Computed values

free-standing α-PbO$_{2}$-type (Pbcn) TiO$_{2}$(110) slab with 4 cation layers, orientation given for a 4.5 × 5.5 × 4.9 Å bulk cell, each surface carrying 2 adsorbed HF per 35 Å² | r2SCAN+rVV10 (remark: not checked against measurements) | effective coordination number (ECoN) of cation layer 1, counted from the surface (average of the two surfaces) 5.4 | effective coordination number (ECoN) of cation layer 2, counted from the surface (average of the two surfaces) 5.6
unsupported (011) thin film of polar orthorhombic HfO$_{2}$ (space group Pmn21) with a thickness of 5 metal-atom layers, Miller indices referred to the 3.4 × 5.1 × 3.8 Å cell, 1 HF per face per 43 Å² surface cell, face labels follow the polarization of the film as cut | r2SCAN+rVV10 (remark: not checked against measurements; the film left that phase as it relaxed, and what it became depends on the search) | ECoN in cation layer 1 (numbered from the positive face of the polarization) 6.2 | ECoN in cation layer 2 (numbered from the positive face of the polarization) 6.7 | ECoN in cation layer 3 (numbered from the positive face of the polarization) 6.6 | ECoN in cation layer 4 (numbered from the positive face of the polarization) 6.6 | ECoN in cation layer 5 (numbered from the positive face of the polarization) 6.2
unsupported (101) nanosheet comprising 8 cationic layers of m-ZrO$_{2}$ (P21/c), with 3 adsorbed H$_{2}$O per face in a 42 Å² surface unit cell | r2SCAN+rVV10 (remark: not checked against measurements) | effective coordination number (ECoN) of cation layer 1, counted from the surface (average of the two surfaces) 6.2 | effective coordination number (ECoN) of cation layer 2, counted from the surface (average of the two surfaces) 6.6 | effective coordination number (ECoN) of cation layer 3, counted from the surface (average of the two surfaces) 6.6 | effective coordination number (ECoN) of cation layer 4, counted from the surface (average of the two surfaces) 6.6